First-principles data

Task: estimate the LDA result for GeSiO4 (#5) (ε_biax = +1.6% in the (001) plane) (remark: doubtful).
Answer: hole mass (harmonic mean over directions) 3.190 m_e